Calculated properties

formula & symmetry & theory & remark & alloy formation enthalpy from the P-3m1 parent compounds PtTe2 and HfTe2 [meV atom⁻¹] \\
\hline
HfPtTe4 & C2/m, #12 & DFT-LDA & doubtful: the cell and its end members may not have kept one structure & 122.8 \\